Task: estimate the r2SCAN on r2SCAN+rVV10 geometries result for La_Hf–V_O complex at the 180° (110) domain wall in orthorhombic Pca2_1 Hf0.5Zr0.5O2 (with the tetragonal pattern reversed and the polar layers in register, cations ordered in planes that alternate along c, charge +1, defect at (0, 0, 0) and (0.25, -0.25, 0.25) of the non-polar parent's cell, 3-fold O site, one defect per 74 Å² of wall, wall moving with oxygen crossing the cation plane) (remark: not checked against measurements; the defect changes its form as the wall passes; a layer can be half reversed, so the wall's places are only nominal; depends on the cell's width; a well on the path isn't counted; uncorrected for its images' field, which can attract the wall).
Answer: overall DW propagation barrier across the defect site (easier direction) 1.385 eV and E_a for domain-wall motion past the defect (overall, hard direction) 1.385 eV

Task: estimate the HSE06 on r2SCAN+rVV10 geometries result for Al replacing a host Hf atom at the head-to-tail 90° domain wall lying in the (011) plane of orthorhombic Hf0.5Zr0.5O2 (Pca2_1, No. 29) (a twin that exchanges b and c, by the operation (a,c,b), cations ordered in planes that alternate along a, charge -1, defect at (0, 0, 0) of the non-polar parent's cell, one defect per 75 Å² of wall, wall moving with oxygen staying in its cation tetrahedron) (remark: not checked against measurements; the periodic cell distorts the wall's potential step; the wall slides freely from some places; uncorrected for its images' field, which can attract the wall).
Answer: overall DW propagation barrier across the defect site (easier direction) 0.281 eV and E_a for domain-wall motion past the defect (overall, hard direction) 0.324 eV

Q: What does HSE06 on r2SCAN+rVV10 geometries give for co-substituted Si_Al–C_N pair at the 180° (21-30) DW in wurtzite-phase AlN (an IDB* with a kink every 2½ cells, whose step moves those kinks, charge 0, defect at (0.333, 0.667, 0) and (-0.333, 0.333, 0) of the non-polar parent's cell, one defect per 82 Å² of wall) (remark: not checked against measurements)?
A: The overall DW propagation barrier across the defect site (easier direction) is 1.474 eV, the E_a for domain-wall motion past the defect (overall, hard direction) is 1.546 eV and the clean-wall barrier for an equal wall area is 1.011 eV.

Q: What does HSE06 on r2SCAN+rVV10 geometries give for Mg in place of Al paired with Hf in place of Al at the 180° domain wall on (21-30) in wurtzite AlN (an IDB* with a kink every 2½ cells, whose step moves those kinks, charge 0, defect at (0.333, 0.667, 0) and (-0.333, 0.333, -0.5) of the non-polar parent's cell, one defect per 82 Å² of wall) (remark: not checked against measurements)?
A: The overall DW propagation barrier across the defect site (easier direction) is 1.107 eV, the E_a for domain-wall motion past the defect (overall, hard direction) is 1.238 eV and the clean-wall barrier for an equal wall area is 1.011 eV.

Task: estimate the HSE06 on r2SCAN+rVV10 geometries result for Sc_Al–V_N pair at the 180° (21-30) DW in wurtzite-phase AlN (an IDB* with a kink every 2½ cells, whose step moves those kinks, charge +1, defect at (0.333, 0.667, 0) and (-0.333, 0.333, 0) of the non-polar parent's cell, one defect per 82 Å² of wall) (remark: not checked against measurements; uncorrected for its images' field, which can attract the wall).
Answer: overall DW propagation barrier across the defect site (easier direction) 1.386 eV and E_a for domain-wall motion past the defect (overall, hard direction) 1.386 eV

Q: What does r2SCAN+rVV10 give for Al_Hf–V_O complex at the 180° (100) domain wall in orthorhombic Pca2_1 HfO2 (with the tetragonal pattern kept and the polar layers in register, charge +1, defect at (0, 0, 0) and (0.25, -0.25, 0.25) of the non-polar parent's cell, 3-fold O site, one defect per 51 Å² of wall, wall moving with oxygen staying in its cation tetrahedron) (remark: not checked against measurements; the wall slides freely from some places; the fixed cell favours places midway through a step; depends on the cell's width; a well on the path isn't counted; uncorrected for its images' field, which can attract the wall)?
A: The overall DW propagation barrier across the defect site (easier direction) is 0.563 eV and the E_a for domain-wall motion past the defect (overall, hard direction) is 1.282 eV.

Task: estimate the r2SCAN on r2SCAN+rVV10 geometries result for Y_Zr–V_O complex at the 180° (100) domain wall in orthorhombic Pca2_1 ZrO2 (with the tetragonal pattern reversed and the polar layers in register, charge +1, defect at (0, 0, 0) and (-0.25, -0.25, 0.25) of the non-polar parent's cell, 3-fold O site, one defect per 51 Å² of wall, wall moving with oxygen crossing the cation plane) (remark: not checked against measurements; the wall slides freely from some places; uncorrected for its images' field, which can attract the wall).
Answer: overall DW propagation barrier across the defect site (easier direction) 1.196 eV and E_a for domain-wall motion past the defect (overall, hard direction) 1.268 eV

Task: estimate the PBEsol on r2SCAN+rVV10 geometries result for N replacing a host O atom at the head-to-tail 90° domain wall lying in the (011) plane of orthorhombic HfO2 (Pca2_1, No. 29) (a twin that exchanges b and c, by the operation (a,c,b), charge -1, defect at (0.25, 0.75, 0.75) of the non-polar parent's cell, 3-fold O site, one defect per 74 Å² of wall, wall moving with oxygen staying in its cation tetrahedron) (remark: not checked against measurements; the periodic cell distorts the wall's potential step; the wall slides freely from some places; uncorrected for its images' field, which can attract the wall).
Answer: overall DW propagation barrier across the defect site (easier direction) 0.205 eV and E_a for domain-wall motion past the defect (overall, hard direction) 0.245 eV

Task: estimate the r2SCAN on r2SCAN+rVV10 geometries result for the B_Al–Sc_Al defect pair at the (11-20) 180° domain wall in wurtzite AlN (the armchair inversion boundary, charge 0, defect at (0.333, 0.667, 0) and (-0.333, 0.333, -0.5) of the non-polar parent's cell, one defect per 107 Å² of wall, wall moving held flat) (remark: not checked against measurements).
Answer: overall DW propagation barrier across the defect site (easier direction) 2.148 eV, E_a for domain-wall motion past the defect (overall, hard direction) 2.262 eV and clean-wall barrier for an equal wall area 2.048 eV

Task: estimate the r2SCAN on r2SCAN+rVV10 geometries result for tetragonal PbTiO3:Na (Na_Pb at a head-to-tail 90° DW, wall plane (101)) (charge -1, defect at (0, 0, 0) of the non-polar parent's cell, one defect per 89 Å² of wall) (remark: not checked against measurements; the periodic cell distorts the wall's potential step; uncorrected for its images' field, which can attract the wall; a lower bound).
Answer: overall DW propagation barrier across the defect site (easier direction) 0.114 eV and E_a for domain-wall motion past the defect (overall, hard direction) 0.154 eV

Task: estimate the PBEsol on r2SCAN+rVV10 geometries result for yttrium substituted on the hafnium site at the 180° domain wall on (110) in ferroelectric Pca2_1 HfO2 (with the tetragonal pattern reversed and the polar layers in register, charge -1, defect at (0, 0, 0) of the non-polar parent's cell, one defect per 73 Å² of wall, wall moving with oxygen crossing the cation plane) (remark: not checked against measurements; depends on the cell's width; uncorrected for its images' field, which can attract the wall).
Answer: overall DW propagation barrier across the defect site (easier direction) 0.334 eV and E_a for domain-wall motion past the defect (overall, hard direction) 0.379 eV

Q: What does r2SCAN on r2SCAN+rVV10 geometries give for a vacancy of O at the head-to-tail 90° domain wall on (101) in tetragonal PbTiO3 (charge +2, defect at (0, 0.5, 0.5) of the non-polar parent's cell, one defect per 89 Å² of wall) (remark: not checked against measurements; the periodic cell distorts the wall's potential step; uncorrected for its images' field, which can attract the wall; a lower bound)?
A: The overall DW propagation barrier across the defect site (easier direction) is 0.114 eV and the E_a for domain-wall motion past the defect (overall, hard direction) is 0.378 eV.

Task: estimate the r2SCAN on r2SCAN+rVV10 geometries result for an O-site vacancy at the (010)-plane 180° domain wall in Pca2₁ orthorhombic HfO2 (with the tetragonal pattern kept and the polar layers in register, charge +2, defect at (0.25, 0.25, 0.25) of the non-polar parent's cell, 4-fold O site, one defect per 53 Å² of wall, wall moving with oxygen staying in its cation tetrahedron) (remark: not checked against measurements; the wall slides freely from some places; uncorrected for its images' field, which can attract the wall).
Answer: overall DW propagation barrier across the defect site (easier direction) 1.020 eV and E_a for domain-wall motion past the defect (overall, hard direction) 1.021 eV

Q: What does r2SCAN+rVV10 give for an O-site vacancy at the (010)-plane 180° domain wall in Pca2₁ orthorhombic Hf0.5Zr0.5O2 (with the tetragonal pattern kept and the polar layers in register, cations ordered in planes that alternate along c, at +1% biaxial strain across the polar axis, charge +2, defect at (0.25, 0.75, 0.25) of the non-polar parent's cell, 3-fold O site, one defect per 53 Å² of wall, wall moving with oxygen staying in its cation tetrahedron) (remark: not checked against measurements; the periodic cell distorts the wall's potential step; the wall slides freely from some places; uncorrected for its images' field, which can attract the wall)?
A: The overall DW propagation barrier across the defect site (easier direction) is 0.724 eV and the E_a for domain-wall motion past the defect (overall, hard direction) is 0.740 eV.

Q: What does r2SCAN+rVV10 give for hydrogen substituted on the oxygen site at the 180° domain wall on (100) in ferroelectric Pca2_1 HfO2 (with the tetragonal pattern reversed and the polar layers in register, charge +1, defect at (0.25, 0.75, 0.25) of the non-polar parent's cell, 3-fold O site, one defect per 51 Å² of wall, wall moving with oxygen crossing the cation plane) (remark: not checked against measurements; the wall slides freely from some places; uncorrected for its images' field, which can attract the wall)?
A: The overall DW propagation barrier across the defect site (easier direction) is 0.522 eV and the E_a for domain-wall motion past the defect (overall, hard direction) is 0.532 eV.

Task: estimate the PBEsol on r2SCAN+rVV10 geometries result for fluorine substituted on the oxygen site at the 180° domain wall on (100) in ferroelectric Pca2_1 HfO2 (with the tetragonal pattern reversed and the polar layers in register, charge +1, defect at (0.25, 0.75, 0.25) of the non-polar parent's cell, 3-fold O site, one defect per 51 Å² of wall, wall moving with oxygen crossing the cation plane) (remark: not checked against measurements; the wall slides freely from some places; uncorrected for its images' field, which can attract the wall).
Answer: overall DW propagation barrier across the defect site (easier direction) 0.394 eV and E_a for domain-wall motion past the defect (overall, hard direction) 0.396 eV